First-principles data

| formula | space group | system | functional | remark | result |
|---|---|---|---|---|---|
| Ti<sub>5</sub>TaAl<sub>6</sub> | Cmmm | V<sub>Ti</sub><sup>×</sup> (next to 8 Al and 4 Ti), 36-atom cell, from the pure elements | LDA | doubtful: it includes the strain energy of another functional's geometry | E<sub>f</sub> 2.2 eV |
| MgScCu<sub>2</sub>Ga<sub>2</sub> | P-3m1 | - | r²SCAN | - | density of states within about 0.2 eV of the Fermi energy 0.404 states/eV per atom |
| La<sub>2</sub>CuMn<sub>3</sub>Ge<sub>4</sub> | P-4m2 | - | r²SCAN | - | density of states within about 0.4 eV of the Fermi energy 0.355 states/eV per atom; near-E<sub>F</sub> spin polarization -23.57 %; maximum site-projected spin moment 4.009 μB |
| Hf<sub>6</sub>Zr<sub>2</sub>Mn | P-62m | - | r²SCAN+SOC | - | density of states within about 0.4 eV of the Fermi energy 1.076 states/eV per atom |
| VGaO<sub>3</sub> | P6<sub>3</sub>/mmc | - | optB88-vdW+U | - | maximum site-projected spin moment 1.903 μB |
| Fe<sub>5</sub>Si | P-3m1 | (11-20) facet, 7.9 Å film | HSE12s | - | density of states within about 0.2 eV of the Fermi energy 0.286 states/eV per atom; near-E<sub>F</sub> spin polarization -20.33 %; maximum site-projected spin moment 3.187 μB |
| ordered Sn<sub>0.5</sub>Ge<sub>0.5</sub>Te | Cm | Sn<sub>Ge</sub><sup>×</sup> (site 3 of 4), 48-atom cell | r²SCAN | - | theoretical max. energy gap near E<sub>F</sub> 0.347 eV; theoretical HOMO-LUMO gap 0.347 eV |
| Sc4Ru3Si | P4/mmm | (110) surface, 11.4 Å film | BLYP | - | density of states within about 0.2 eV of the Fermi energy 0.627 states/eV per atom |